Q: What does r2SCAN+rVV10 give for an inhibitor layer of methoxytrimethylsilane (bound by SiMe3(OMe) → SiC4H11O* + ½ H2) on bare W(110) (1.48 nm² cell, 0.7 molecules per nm²)?
A: The van der Waals surface coverage is 0.25, the D_max of the openings in the layer is 8.1 Å and the mean height of the topmost atoms of the molecules above the surface is 5.4 Å.

Task: estimate the r2SCAN+rVV10 result for an inhibitor layer of 3-hexyne (bound by hexyne + H* → C6H11*) on amorphous SiO2 with 4.1 OH/nm² (1.45 nm² cell, 0.7 molecules per nm²) (remark: one patch of a glass that a learned potential made; the slab has a lower form; this layer may not form).
Answer: van der Waals surface coverage 0.23, D_max of the openings in the layer 8.8 Å and mean height of the topmost atoms of the molecules above the surface 3.1 Å

Q: What does r2SCAN+rVV10 give for an inhibitor layer of aniline (bound by aniline → C6H6N* + ½ H2) on clean (100) surface of TiN (1.78 nm² cell, 0.6 molecules per nm²) (remark: its electronic state is in doubt)?
A: The van der Waals surface coverage is 0.21, the D_max of the openings in the layer is 11.3 Å and the mean height of the topmost atoms of the molecules above the surface is 3.6 Å.

Task: estimate the r2SCAN+rVV10 result for an inhibitor layer of HCOOH (bound by HCOOH + NH2* → CHO2* + NH3) on amorphous Si3N4 with surface densities of 4.3 NH2 and 4.3 NH per nm² (1.16 nm² cell, 0.9 molecules per nm²) (remark: one patch of a glass that a learned potential made; the slab has a lower form).
Answer: van der Waals surface coverage 0.12, D_max of the openings in the layer 10.5 Å and mean height of the topmost atoms of the molecules above the surface 1.4 Å

Task: estimate the r2SCAN+rVV10 result for a full inhibitor layer of imidazole (bound by imidazole + OH* → C3H3N2* + H2O) on amorphous HfO2 with 6.7 OH/nm² (1.19 nm² cell, 3.3 molecules per nm²) (remark: one patch of a glass that a learned potential made; some protons have moved; the full layer is unfavourable at 200 °C and 100 Pa).
Answer: van der Waals surface coverage 0.64, D_max of the openings in the layer 4.7 Å and mean height of the topmost atoms of the molecules above the surface 2.6 Å

Task: estimate the r2SCAN+rVV10 result for an inhibitor layer of butanal (bound by butanal → C4H7O* + H*) on bare C54-phase TiSi2(001) (1.57 nm² cell, 0.6 molecules per nm²) (remark: the slab has a lower form).
Answer: van der Waals surface coverage 0.19, D_max of the openings in the layer 10.0 Å and mean height of the topmost atoms of the molecules above the surface 4.5 Å

Task: estimate the r2SCAN+rVV10 result for an inhibitor layer of bis(dimethylamino)dimethylsilane (bound by SiMe2(NMe2)2 + H* → SiC4H12N* + C2H7N) on amorphous Ta2O5 with 4.7 OH per nm² (1.27 nm² cell, 0.8 molecules per nm²) (remark: one patch of a glass that a learned potential made; the slab has a lower form).
Answer: van der Waals surface coverage 0.31, D_max of the openings in the layer 8.2 Å and mean height of the topmost atoms of the molecules above the surface 4.0 Å

Q: What does r2SCAN+rVV10 give for an inhibitor layer of thiophene (bound by thiophene → C4H4S*) on bare molybdenum(110) (1.54 nm² cell, 0.7 molecules per nm²)?
A: The van der Waals surface coverage is 0.21, the D_max of the openings in the layer is 9.1 Å and the mean height of the topmost atoms of the molecules above the surface is 2.9 Å.